Compound & Space group & System & Functional & Remark & E$_{b}$(solute–vacancy), with E$_{b}$ > 0 for attraction [eV] \\
\hline
HfC & Fm$\bar{3}$m, no. 225 & vacancy-assisted silicon migration, Hf-site substitutional–vacancy pair, vacancy also on the Hf site & RPBE on r²SCAN geometries & not checked against measurements & 1.95 \\
RuAl & Pm$\bar{3}$m, no. 221 & vacancy-assisted lanthanum migration, Al-site substitutional–vacancy pair, vacancy also on the Al site & optB86b-vdW on r²SCAN geometries & not checked against measurements; a structure wasn't relaxed in its final electronic state; the vacancy wasn't relaxed in its final electronic state; in the lowest pair an atom of Ru has filled the Al vacancy and left its own site empty & 0.94 \\
OsAl & Pm-3m & Pt migration by the vacancy mechanism, on Os's site, paired with a vacancy of Os & RPBE on r²SCAN geometries & not checked against measurements & 0.19 \\
TaN & P$\bar{6}$2m, no. 189 & vacancy-assisted ruthenium migration, Ta-site substitutional–vacancy pair, vacancy also on the Ta site & PBEsol on r²SCAN geometries & not checked against measurements; may not be converged with the cell's size & 0.09 \\
RuSi & Pm-3m & Ga migration by the vacancy mechanism, on Ru's site, paired with a vacancy of Ru & optB86b-vdW on r²SCAN geometries & not checked against measurements; may not be converged with the cell's size & 0.25 \\
TiTaN$_{2}$ & I4$_{1}$/amd, no. 141 & vacancy-assisted antimony migration, alloy with ordered site occupancy, diffusing atom at a N lattice site, forming a pair with a missing N atom & optB86b-vdW on r²SCAN geometries & not checked against measurements & 0.98 \\
Ti$_{5}$Si$_{3}$ & P6$_{3}$/mcm, no. 193 & vacancy-assisted gallium migration, Ti-site substitutional–vacancy pair, vacancy also on the Ti site & optB86b-vdW on r²SCAN geometries & not checked against measurements & 0.29 \\
TiSi & Pnma, no. 62 & vacancy-assisted zinc migration, substituting for Si, with an Si vacancy partner, cell setting b < c < a & optB86b-vdW on r²SCAN geometries & not checked against measurements & -0.03 \\
Ta$_{2}$N & P$\bar{3}$1m, no. 162 & vacancy-assisted bismuth migration, Ta-site substitutional–vacancy pair, vacancy also on the Ta site & PBEsol on r²SCAN geometries & not checked against measurements; the host rearranges differently round the pair and the lone vacancy & 1.60 \\
ZrC & Fm-3m & Co migration by the vacancy mechanism, on C's site, paired with a vacancy of C & optB86b-vdW on r²SCAN geometries & not checked against measurements & 0.42 \\
MoC & P$\bar{6}$m2, no. 187 & vacancy-assisted gold migration, Mo-site substitutional–vacancy pair, vacancy also on the Mo site & optB86b-vdW on r²SCAN geometries & not checked against measurements & 1.06 \\
TaB$_{2}$ & P6/mmm, no. 191 & vacancy-assisted tungsten migration, Ta-site substitutional–vacancy pair, vacancy also on the Ta site & optB86b-vdW on r²SCAN geometries & not checked against measurements & 0.14 \\
W2C & P-31m & Ta migration by the vacancy mechanism, on W's site, paired with a vacancy of W & r2SCAN meta-GGA & not checked against measurements & 0.05 \\
NiSi & Pnma & Ca migration by the vacancy mechanism, on Si's site, paired with a vacancy of Si, axes b < a < c & optB86b-vdW on r²SCAN geometries & not checked against measurements; the host rearranges differently round the pair and the lone vacancy & 0.61 \\
HfB$_{2}$ & P6/mmm, no. 191 & vacancy-assisted titanium migration, Hf-site substitutional–vacancy pair, vacancy also on the Hf site & PBEsol on r²SCAN geometries & not checked against measurements; may not be converged with the cell's size & 0.00 \\
MoP & P$\bar{6}$m2, no. 187 & vacancy-assisted silver migration, Mo-site substitutional–vacancy pair, vacancy also on the Mo site & PBEsol on r²SCAN geometries & not checked against measurements; a structure wasn't relaxed in its final electronic state & 0.24 \\
IrSi & Pnma, no. 62 & vacancy-assisted gallium migration, replacing silicon, paired with a silicon vacancy, b the shortest and c the longest axis & RPBE on r²SCAN geometries & not checked against measurements & 0.15 \\